{"compound": "InSbSe", "space_group": "Pbam", "method": "an optimally tuned hybrid with spin-orbit coupling", "calculated bandgap [eV]": 1.08}
{"compound": "KZnScS3", "space_group": "Cmcm", "system": "(011) surface", "method": "DFT (r2SCAN)", "surface energy σ [J m⁻²]": 0.46}
{"compound": "Rb2LiGaF6", "space_group": "R-3m", "method": "r2SCAN+rVV10", "B0 [GPa]": 51}
{"compound": "MgPtCd", "space_group": "P63/mmc", "system": "(0001) surface", "method": "DFT (r2SCAN)", "work function φ [eV]": 3.95}